Computed values

Task: estimate the DFT-LDA result for YAgAs [P-6m2].
Answer: theoretical band gap Eg 0.0 eV